Calculations on BaCe₂PdS₅ (space group I4/mcm) with DFT (r2SCAN) yield a mean atomic volume of 22.9 Å^3/atom.
Calculations on Sr3Pt2Bi3 (space group Cmcm) with r²SCAN+rVV10 yield an interband part of Im ε(ω) at a photon energy of 3 eV of 12 and an interband part of Im ε(ω) at a photon energy of 5 eV of 7.7.
Calculations on CrGeSe3 (space group R-3) with r²SCAN+rVV10 yield a magnetic Curie temperature of 59 K, a molecular-field ordering temperature of 88 K, a TCW of 88 K, a spin-wave bandwidth of 31 meV, a Dsw of 55 meV Å² and a micromagnetic exchange constant of 0.58 pJ/m.
Calculations on Zn(NO₃)₂·2H₂O (space group P2₁/c) with r²SCAN+rVV10 yield an average partial charge on zinc by Bader partitioning of 1.45 e, an average partial charge on nitrogen by Bader partitioning of 0.91 e, an average partial charge on hydrogen by Bader partitioning of 0.64 e and an average partial charge on oxygen by Bader partitioning of -0.73 e.
Calculations on Pt2Ag2B (space group P4/mbm) with DFT (r2SCAN) yield a DOS at EF with SOC of 0.14 per eV per atom.
With r²SCAN+U shifted to the HSE06 gap, we obtain for NaCrF₄ (space group P2₁/c) a zero-frequency electronic refractive index of 1.48, a clamped-ion dielectric permittivity ε(∞) of 2.19, a n at 589 nm of 1.49, a Δn (long-wavelength limit) of 0.030, a Δn(589 nm) of 0.031 and a V-number of 62.
With DFT (r2SCAN), we obtain for ScMg₂Ag₈ (space group C2/m) an average partial charge on scandium by Bader partitioning of 1.60 e, an average partial charge on magnesium by Bader partitioning of 1.55 e and an average partial charge on silver by Bader partitioning of -0.59 e.
With DFT (r2SCAN), we obtain for Sc₄Pt₅Cu (space group P4/mmm) a λ at the reflectance dip of 410 nm and a reflectance at the dip minimum of 34 %.
Calculations on Cu₁₀Zn₂Sb₄S₁₃ (space group I4̄2m) with DFT (r2SCAN) yield a Bader volume averaged over Cu sites of 14.0 Å^3, a Bader volume averaged over Zn sites of 14.2 Å^3, a Bader volume averaged over Sb sites of 24.0 Å^3 and a Bader volume averaged over S sites of 22.6 Å^3.
With DFT (r2SCAN), we obtain for Ca₂Pt₂Zn₃Ga (space group Cm) a DOS at EF with SOC of 0.45 per eV per atom.
Calculations on Ti₃ZnIn₂ (space group P4/mmm) with DFT (r2SCAN) yield a net spin moment of 0.25 Bohr magnetons per atom.
With DFT (r2SCAN), we obtain for Ba3TiNb4O15 (space group P4bm) a closest Ti–O contact distance of 1.73 Å, a closest Nb–O contact distance of 1.87 Å and a closest Ba–O contact distance of 2.75 Å.
Calculations on Zr₄Co₂In₃Sn₂ (space group P2/m) with DFT (r2SCAN) yield a mean atomic volume of 20.4 Å^3/atom.
Calculations on TlI (space group Fm-3m) with r²SCAN+rVV10 yield an electron density-of-states effective mass of 0.77 m_0, an effective conduction band density of states (300 K) of 1.7e+19 per cm³, an energy difference between the first and second conduction bands of 1.28 eV, a mh* of 0.39 m_0, a density of states effective mass of holes of 0.98 m_0 and an effective valence band density of states (300 K) of 2.4e+19 per cm³.
Calculations on Gd2Pd2O5 (space group P42/m) with DFT (r2SCAN) yield an average partial charge on gadolinium by Bader partitioning of 2.14 e, an average partial charge on palladium by Bader partitioning of 0.78 e and an average partial charge on oxygen by Bader partitioning of -1.17 e.
Calculations on Ba₇Cr(BO₃)₆ (space group P1̄) with r²SCAN+U yield an electron effective mass me* at 9° to [11̄1̄] of 30 m_0 and a me* (20° from a*) of 43 m_0.
With r²SCAN+U shifted to the HSE06 gap, we obtain for BaMnV2O8 (space group P-3) a zero-frequency electronic refractive index of 2.13, a clamped-ion dielectric permittivity ε(∞) of 4.55, a n at 589 nm of 2.22, a Δn (long-wavelength limit) of 0.001, a Δn(589 nm) of 0.019 and a V-number of 16.
With DFT (r2SCAN), we obtain for Y₂CuAg (space group P4/mmm) a principal EFG component Vzz at the Y site of 0.12 ×10²¹ V/m², an EFG asymmetry parameter η at the Y site of 0.00, a principal EFG component Vzz at the Cu site of 0.64 ×10²¹ V/m², an EFG asymmetry parameter η at the Cu site of 0.00, an absolute value of eQV_zz/h at the copper nucleus of 3.39 MHz and a highest Cu NQR frequency of 1.69 MHz.
Calculations on BaMg6In6 (space group Immm) with DFT (r2SCAN) yield a real part of the relative permittivity at 633 nm of -18 and an ε2 at 633 nm of 29.
Calculations on Na₇U₅Si₄O₂₄ (space group P1̄) with hybrid DFT (HSE06) yield a computed direct gap Eg^dir of 2.36 eV.
Calculations on MgVRuRh (space group F4̄3m) with DFT (r2SCAN) yield a real part of the relative permittivity at 633 nm of 1.2 and an ε2 at 633 nm of 47.
Calculations on Mn(N2H4)(SO4) (space group Pccn) with DFT (r2SCAN) yield an electron density-of-states effective mass of 10 m_0, an effective conduction band density of states (300 K) of 8e+20 per cm³, a splitting between the lowest CB and the next like-spin CB of 0.00 eV, a mh* of 9.3 m_0, a density of states effective mass of holes of 6.0 m_0 and an effective valence band density of states (300 K) of 3.7e+20 per cm³.
Calculations on Ba2MnZrS6 (space group P21/c) with DFT (r2SCAN) yield an enthalpy of formation of -1.72 eV atom⁻¹.
With r²SCAN+rVV10, we obtain for Sr₂CaUAs₄ (space group P2/m) a Bader volume averaged over Sr sites of 19.9 Å^3, a Bader volume averaged over Ca sites of 14.1 Å^3, a Bader volume averaged over U sites of 20.9 Å^3 and a Bader volume averaged over As sites of 36.4 Å^3.
Calculations on Ta₂NbGe₆ (space group C222) with DFT (r2SCAN) yield a principal EFG component Vzz at the Ta site of 4.89 ×10²¹ V/m², an EFG asymmetry parameter η at the Ta site of 0.48, an absolute value of eQV_zz/h at the tantalum nucleus of 375 MHz, a highest Ta NQR frequency of 78.4 MHz, a principal EFG component Vzz at the Nb site of 1.62 ×10²¹ V/m² and an EFG asymmetry parameter η at the Nb site of 0.27.
Calculations on Sc6VBi2 (space group P-62m) with DFT (r2SCAN) yield a principal EFG component Vzz at the V site of 3.79 ×10²¹ V/m², an EFG asymmetry parameter η at the V site of 0.00, an absolute value of eQV_zz/h at the vanadium nucleus of 4.77 MHz, a highest V NQR frequency of 1.02 MHz, a principal EFG component Vzz at the Bi site of 1.66 ×10²¹ V/m² and an EFG asymmetry parameter η at the Bi site of 0.00.
Calculations on LaBi₅ (space group Cmmm) with r²SCAN+rVV10 yield a ħω_p (intraband, unscreened) of 5.28 eV, a smallest principal Drude plasma energy ħω_p of 4.73 eV, a lowest plasmon energy ħω_pl of 14.42 eV, a Q_LSP (−ε′/ε″) at 633 nm of 0.61, an opaque-surface solar absorptance α_sol of 27 % and a T_vis of a 10 nm film of 16 %.
With hybrid DFT (HSE06), we obtain for Ag₆TaVS₈ (space group P4̄m2) a computed electronic band gap Eg with SOC included of 1.83 eV.
Calculations on ScCr₆Ge₆ (space group Amm2) with DFT (r2SCAN) yield a 44 component of the elastic stiffness tensor in Voigt notation of 83.2 GPa, a 55 component of the elastic stiffness tensor in Voigt notation of 92.5 GPa and a 66 component of the elastic stiffness tensor in Voigt notation of 88.7 GPa.
Calculations on Fr₂BaP₂O₆ (space group R3̄m) with DFT (r2SCAN) yield a Ba 5p orbital occupancy per atom of 5.9, an occupied Ba 5p band centre relative to the VBM of -11.09 eV, a P 3p orbital occupancy per atom of 1.5, an occupied P 3p band centre relative to the VBM of -4.99 eV, an O 2p orbital occupancy per atom of 5.2 and an occupied O 2p band centre relative to the VBM of -2.59 eV.
Calculations on Y₆C₂O₂N (space group C2/m) with DFT (r2SCAN) yield a density of states at the Fermi energy of 0.21 per eV per atom.
Calculations on PrTbNBr₃ (space group C2/m) with r²SCAN+rVV10 yield an effective mass of holes in the b direction of 0.82 m_0.